First-principles data

Crystal  Symmetry  Functional  Remark  Result
Al2AsBr  No. 8  MACE-MPA-0 (machine-learned potential)  doubtful: it includes the strain energy of another functional's geometry  formation energy from the elements -0.4 eV/atom
Pb2ZnS3  No. 156  GW (G₀W₀@LDA)  -  calculated bandgap energy 1.7 eV
pseudobrookite ferric titanate  -  PBE+U  -  largest local spin magnetic moment μ_spin 4.300 μ_B
Ti2NbCu3  No. 156  DFT-LDA  -  formation energy from the elements 0.1 eV/atom